Computed values

With RPBE on rescaled r²SCAN geometries, we obtain for brittle cleavage along a (111) sheet of Cr solutes occupying Al lattice sites in Al (Fm3̄m, no. 225) (1 Cr per 4 primitive in-plane unit cells (planar density 3.63 × 10¹⁴ cm⁻²), electrically neutral cell, fracture plane between layers initially 2.30 Å apart) (remark: not checked against measurements) a change in the rigid work of separation per Cr atom (from the pure crystal's) of 0.26 eV, a peak traction (in rigid separation, estimated at r2SCAN's peak opening) of 12.1 GPa and a relative change in the peak traction (from the pure crystal's, estimated at r2SCAN's peak opening) of 12.3 %.